Simulation summary

Within r2SCAN meta-GGA, Ba2Ca2HfTi3O12 (space group P-4) (remark: doubtful: it includes the strain energy of another functional's geometry) is found to have a ΔE_mix vs. I-42m BaCaTi2O6 and I-42m BaCaHf2O6 of 5.491 meV/atom.